formula & symmetry & system & method & remark & result \\
\hline
hexagonal BiSb & P6_3mc & - & DFT (PBE) & doubtful: it includes the strain energy of another functional's geometry & energy relative to the R3m structure 134.4 meV/atom \\
rhombohedral GaS & R-3m & - & LDA (VWN) & doubtful: it includes the strain energy of another functional's geometry & energy relative to the P63/mmc structure 6.27 meV/atom \\
HfAl3 & Pm-3m & on the lattice of HfRh3 & SCAN & doubtful & mean Fermi velocity 8.375 10⁵ m/s \\
trigonal InGaBN3 & P3m1 & - & optB88-vdW & doubtful: it includes the strain energy of another functional's geometry & formation energy -0.3 eV/atom \\